Computed values

HfCu6Ga6 (Immm)
functional: r2SCAN meta-GGA
width of the photon-energy range with hyperbolic dispersion: 0.00 eV
absorptive part ε$_2$ of the interband dielectric function averaged from 800 to 2500 nm: 39

BaFe$_2$Ga$_9$ (P6/mmm)
functional: r²SCAN+SOC
Fe orbital moment for magnetization along the c axis: 0.038 μB
orbital contribution to the Fe magnetic moment with spins oriented along the a axis: 0.039 μB

YbAuAl (Pnma)
functional: r2SCAN meta-GGA
Fermi-level DOS including spin-orbit effects: 1.66 per eV per atom

Nb$_2$Ru$_6$B (Fm$\bar{3}$m)
functional: r2SCAN meta-GGA
formation energy: -0.32 eV/atom

Rb$_3$BiSe$_3$ (P2$_1$3)
functional: r²SCAN+rVV10
energy offset between the first and second valence bands: 0.00 eV

KCdPu$_2$Br$_8$ (P2/m)
functional: r²SCAN+rVV10
absolute local spin moment on Pu including SOC: 5.01 μB
net μ$_{spin}$ (SOC): 10.72 μB per formula unit

YRhSn (Pnma)
functional: r2SCAN meta-GGA
ρλ along the worst axis: 32.8 ×10⁻¹⁶ Ω m²

Co3RhIr12 (P4/mmm)
functional: r2SCAN meta-GGA
remark: metallic, and in good metals electrons carry most of the heat
B/G: 1.66
longitudinal elastic wave velocity (v$_l$): 5.48 km/s
shear-wave speed c$_s$: 3.17 km/s
mean acoustic wave velocity: 3.51 km/s
Debye characteristic temperature: 438 K
minimum lattice thermal conductivity κ$_{min}$: 1.1 W m⁻¹ K⁻¹

RbK₂NpF₆ (P2₁/c, monoclinic)
functional: r2SCAN meta-GGA
local magnetic moment on Np: 3.42 μB

MgCrO4·11H2O (P-1)
functional: r²SCAN+rVV10
m$_e$*: 23.00 m_0

Sr$_6$MgGa$_2$ (Immm)
functional: r2SCAN meta-GGA
closest Ga–Ga contact distance: 2.61 Å
nearest-neighbour Sr–Ga distance: 3.22 Å
nearest-neighbour Mg–Ga distance: 3.32 Å
nearest-neighbour Sr–Mg distance: 3.67 Å

Mn$_2$Fe$_3$W(PO$_4$)$_6$ (R3)
functional: r²SCAN+U
formation energy: -2.29 eV/atom

Rb2PtSb2 (Cmcm)
functional: r²SCAN+rVV10
energy offset between the first and second valence bands: 0.04 eV

SrMnSb$_2$ (P4/nmm)
functional: r²SCAN+rVV10
absolute local spin moment on Mn including SOC: 4.13 μB

Fe$_2$Zn (I4$_1$/amd)
functional: r2SCAN meta-GGA
real dielectric function ε$_1$(633 nm): -8.5
imaginary relative permittivity (2nk) at 633 nm: 21

Sc$_2$MnAl$_3$ (P6$_3$/mmc)
functional: r2SCAN meta-GGA
net spin moment: 0.56 μB/atom

AgAuAl (I4mm)
functional: r2SCAN meta-GGA
ħω_p: 7.49 eV
square root of the mean-square Fermi velocity: 12.2 ×10⁵ m/s
ρ·λ: 11.0 ×10⁻¹⁶ Ω m²
ħω_p,min: 6.09 eV
largest principal plasma frequency: 8.11 eV
ρλ along the most favorable axis: 9.58 ×10⁻¹⁶ Ω m²

La2As4O9 (P-1)
functional: r2SCAN meta-GGA
average volume per atom: 16.5 Å^3/atom

Sr$_4$PdO$_6$ (R$\bar{3}$c)
functional: r2SCAN meta-GGA
ab-plane effective electron mass: 3.1 m_0
electron effective mass along c: 3.8 m_0

Sr$_3$Ag$_4$Ge$_2$ (C2/m)
functional: r2SCAN meta-GGA
single-crystal elastic constant C11: 74.6 GPa
single-crystal elastic constant C12: 35.3 GPa
single-crystal elastic constant C13: 29.4 GPa
single-crystal elastic constant C22: 99.4 GPa
single-crystal elastic constant C23: 35.5 GPa
single-crystal elastic constant C33: 78.7 GPa

C$_{16}$H$_{19}$BrFeO$_3$ (P2$_1$)
functional: r²SCAN+SOC
spin splitting ΔE$_{VB}$: 6 meV
conduction band spin-splitting energy: 10 meV

Na$_2$PbHfCl$_8$ (P2/m)
functional: r²SCAN+rVV10
principal EFG component V$_{zz}$ at the Na site: 0.60 ×10²¹ V/m²
sodium electric field gradient (EFG) asymmetry parameter: 0.27
magnitude of C$_Q$(Na): 1.51 MHz
highest zero-field quadrupole resonance frequency of the Na nuclei: 0.766 MHz
principal EFG component V$_{zz}$ at the Pb site: -38.9 ×10²¹ V/m²
lead electric field gradient (EFG) asymmetry parameter: 0.36

La2PdSn2 (C2/m)
functional: r2SCAN meta-GGA
unscreened plasma energy of the conduction electrons: 1.75 eV
smallest principal Drude plasma energy ħω_p: 1.57 eV
lowest bulk plasmon energy: 12.41 eV
fraction of incident sunlight absorbed by an opaque specimen: 52 %
T$_{lum}$ (film thickness 10 nm): 30 %
width of the photon-energy range with hyperbolic dispersion: 0.00 eV

BaAu$_2$SnSb (I$\bar{4}$m2)
functional: r²SCAN+rVV10
5p orbital population per Sn atom (occupied states): 2.9
centroid of the occupied Sn 5p PDOS (E$_F$ = 0): -3.19 eV
5s orbital population per Sb atom (occupied states): 1.8
centroid of the occupied Sb 5s PDOS (E$_F$ = 0): -9.36 eV
5p orbital population per Sb atom (occupied states): 3.7
centroid of the occupied Sb 5p PDOS (E$_F$ = 0): -3.31 eV

Sr$_2$MnZrO$_6$ (Fm$\bar{3}$m)
functional: r²SCAN+U shifted to the HSE06 gap
absorption threshold for vertical transitions at α = 10 μm⁻¹: 4.07 eV
direct absorption coefficient at 589 nm: 0.00 per μm
ideal PCE at 0.5 μm absorber thickness (direct transitions only): 0.2 %

Ca$_2$Zn$_3$Al (Cm)
functional: r2SCAN meta-GGA
absorptive part of the interband relative permittivity at 3 eV: 8.4
absorptive part of the interband relative permittivity at 5 eV: 4.7

RbCeS$_2$Cl (P2$_1$/m)
functional: r²SCAN+rVV10
energy offset between the first and second valence bands: 0.09 eV

IrTeSe (P3m1)
functional: r²SCAN+rVV10
ħω_p: 4.71 eV
square root of the mean-square Fermi velocity: 5.30 ×10⁵ m/s
ρ·λ: 12.9 ×10⁻¹⁶ Ω m²
ħω_p,min: 3.74 eV
largest principal plasma frequency: 5.13 eV
ρλ along the most favorable axis: 11.0 ×10⁻¹⁶ Ω m²

In$_4$Te$_3$ (Pnnm)
functional: r²SCAN+rVV10
B/G: 1.75
longitudinal elastic wave velocity (v$_l$): 2.95 km/s
shear-wave speed c$_s$: 1.68 km/s
mean acoustic wave velocity: 1.87 km/s
Debye characteristic temperature: 175 K
minimum lattice thermal conductivity κ$_{min}$: 0.35 W m⁻¹ K⁻¹

LaMgCu (P$\bar{6}$2m)
functional: r2SCAN meta-GGA
unscreened plasma energy of the conduction electrons: 3.23 eV
smallest principal Drude plasma energy ħω_p: 2.95 eV
lowest bulk plasmon energy: 11.07 eV
quasi-static Q$_{LSPR}$ (−ε$_1$/ε$_2$) at 633 nm: 0.62
fraction of incident sunlight absorbed by an opaque specimen: 35 %
T$_{lum}$ (film thickness 10 nm): 30 %

AcZnTaO$_5$ (C2/c)
functional: r²SCAN shifted to the HSE06 gap
refractive index n (λ → ∞): 2.00
ε$_{inf}$: 4.01
refractive index n (λ = 589 nm): 2.04
optical birefringence (λ → ∞): 0.062
birefringence Δn at 589 nm: 0.065
ν$_d$: 36

orthorhombic CuGeO3 (Pmma)
functional: r²SCAN+U
3d orbital population per Cu atom (occupied states): 9.2
occupied Cu 3d band center relative to the valence band maximum: -3.07 eV
4s orbital population per Ge atom (occupied states): 0.5
occupied Ge 4s band center relative to the valence band maximum: -7.91 eV
4p orbital population per Ge atom (occupied states): 1.0
occupied Ge 4p band center relative to the valence band maximum: -4.81 eV